Task: estimate the r²SCAN result for a silicon dangling bond with three silicon neighbors after hydrogen addition, close to the interface of HfSiO4 with Si(001) (0.7 Å into the Si from interface 1, the upper (001) face of Si against HfSiO4) (remark: one site in one model; this method missed its lab check).
Answer: relaxed Si-H bond length, charge 0 1.484 Å, harmonic Si-H stretching-mode wavenumber (q = 0) 2224 1/cm, anharmonic ν̃(Si–H) stretch, charge state 0 2161 1/cm, harmonic vibrational frequency of the Si-D stretch, charge 0 1600 1/cm and Si-D stretch frequency including anharmonicity, defect charge 0 1567 1/cm

Q: What does RPBE//rev-vdW-DF2 give for C2H5 on CH2CHCH2-precovered Ir(111) (2.9 CH2CHCH2/nm²) (1.03 nm² cell) (remark: the same calculation in rev-vdW-DF2 missed its lab check on clean surfaces)?
A: The E_form using CH4 gas and H2 gas as references is 2.25 eV and the E_ads − E_ads(clean surface), positive if weaker is 0.67 eV.

Q: What does rev-vdW-DF2 give for an ordered monolayer of the phosphonic acid C12H11O3P (R-PO(OH)2 → RPO3H* + ½ H2, R = biphenyl-4-yl) on bare Rh(111) substrate (3.22 molecules per nm², 1 per cell) (remark: this kind of calculation missed its lab check; such tilts were far too large)?
A: The chain tilt angle from the surface normal is 40 °.

Task: estimate the harmonic transition-state theory on RPBE//rev-vdW-DF2 result for bond scission in MoCl4* giving MoCl3* + Cl* on Si-terminated tetragonal MoSi2(112) after adsorption of an additional 16.9 Si atoms nm⁻² (1.24 nm² cell) (remark: the layer has a lower arrangement that the search missed; the surface itself rearranges; counts from the reactant's rearranged layer; the barrier may be too low, as DFT didn't follow the whole path; may be too fast, as any rise to the separated fragments isn't counted).
Answer: reactive sticking coefficient at 300 °C (log10) 0.0